ZrNbSn₄S₆Se₆ (#156) by PBE+D3(BJ) (remark: doubtful: the cell and its end members may not have kept one structure) => energy of mixing from NbSn2S3Se3 and ZrSn2S3Se3 in the P3m1 structure 3.280 meV/atom